| crystal | symmetry | method | result |
|---|---|---|---|
| Ba$_{2}$SnPbO$_{6}$ | Fm$\bar{3}$m, no. 225 | PET-MAD-S 1.6+D3(BJ) (machine-learned potential) | softest optical mode frequency at q = 0 (negative if unstable) -91.51 cm⁻¹ |
| LaCuS$_{2}$ | P2$_{1}$/c, no. 14 | GGA-PBEsol | shortest La–X distance (X in the first shell) 2.845 Å; longest La–neighbour distance in the first coordination sphere 3.481 Å |